Crystal; Space group; System; Functional; Remark; Result
BiAl(AsO3)(BO3); P21, monoclinic; -; DFT-r2SCAN; -; "modulus of elasticity in shear 18 GPa; modulus of elasticity 42 GPa"
CaGeO3; I41/a; (110) surface; DFT-r2SCAN; -; γ_surf 1.47 J/m2
tin(IV) dichloride difluoride; I41/a, tetragonal; -; DFT-r2SCAN; -; "modulus of elasticity in shear 4 GPa; modulus of elasticity 10 GPa"
TlNb12WO33; Pmmm, orthorhombic; -; DFT-r2SCAN; the magnetic order is undecided; net magnetic moment μ 0.02 Bohr magnetons per atom
Sr2ErNbO6; C2/m, monoclinic; -; DFT-r2SCAN; -; V/N 13.9 Å³ per atom
K2CuVTe4; Fddd; (012) surface; r2SCAN+rVV10; -; γ_surf 0.24 J/m2
NiAlO(AsO4); P-1, triclinic; Vac_Ni^0; r2SCAN+U; -; total magnetic moment change ΔM upon vacancy formation 2 μ_B
WPtAg; P4/nmm, tetragonal; nonmagnetic calculation; DFT-r2SCAN; -; E_form -0.12 eV/atom